Computed values

Compound & Case & Functional & Remark & Lower limit of lg of the ratio of uptake rates, Cu(111) over hydroxylated Si$_3$N$_4$, at 150 °C & Lower limit of lg of the ratio of uptake rates, Cu(111) over hydroxylated Si$_3$N$_4$, at 250 °C & Lower limit of lg of the ratio of uptake rates, Cu(111) over hydroxylated Si$_3$N$_4$, at 350 °C & Upper limit of log10 of the uptake rate on Cu(111) over that on hydroxylated Si$_3$N$_4$ at 150 °C & Upper limit of log10 of the uptake rate on Cu(111) over that on hydroxylated Si$_3$N$_4$ at 250 °C & Upper limit of log10 of the uptake rate on Cu(111) over that on hydroxylated Si$_3$N$_4$ at 350 °C \\
\hline
adsorbate-free Cu(111) paired with beta-Si$_3$N$_4$(0001) having 6.0 OH and 6.0 NH per square nanometre & initial uptake of bis(cyclopentadienyl)dimethylhafnium with no inhibitor, precursor at 10 Pa & transition-state theory on rev-vdW-DF2//r2SCAN+rVV10 (no better than guessing on published processes) & this method missed its lab check on sticking probabilities; first steps on ideal surfaces, not a film's selectivity; the limits are for a further step that takes 1 s or no time; the slab has a lower form; this approach missed its lab check on selectivity; uptake on Cu(111) may be too high & -9.5 & -8.0 & -6.7 & -3.9 & -3.2 & -2.7 \\